Compound	Case	Method	Remark	¹⁷O quadrupolar coupling constant C_Q [MHz]
amorphous InGaZnO4 generated with a cooling rate of 3 K/ps	O atom (bonded to 1 In, 1 Ga and 1 Zn; 2.87 Å from the defect) at an O vacancy holding one H (charge +1; as H on metal; the missing O was bonded to 1 In, 1 Ga and 2 Zn; nearest metals Zn at 1.8 Å, In at 2.2 Å, Zn at 2.3 Å, Zn at 3.0 Å and Ga at 3.1 Å)	HSE06 on r2SCAN geometries	such values missed their lab check; a learned potential made the glass	5.13